[HSE06] Ba2Au4Ge3Si in P-4m2: calculated band gap = 0.0 eV
[HSE06] Ac₄CuO₇ in C2/m: calculated band gap = 3.0 eV
[HSE06] Ag₂PdO₂ in Immm: calculated band gap = 1.1 eV
[HSE06] K₄ZnCl₆ in R-3c: calculated band gap = 5.8 eV
[HSE06] Sr6N2Te3 in R-3c: calculated band gap = 2.5 eV
[HSE06] K₂(AsF₆)F₂ in C2/m: calculated band gap = 4.3 eV
[HSE06] K₃NaH₄ in Cmmm: calculated band gap = 4.1 eV
[r²SCAN] Cs₄AuF in Cmcm: calculated band gap = 0.0 eV
[HSE06] Rb₄Pa₃NpO₁₂ in Im-3m: calculated band gap = 3.3 eV
[HSE06] CH2O2·HF in Pnma: calculated band gap = 7.5 eV
[r²SCAN] Fe₄Pd₁₅Zn in P4/mmm: calculated band gap = 0.0 eV
[HSE06] La3Ni2O7 in Cmcm: calculated band gap = 0.0 eV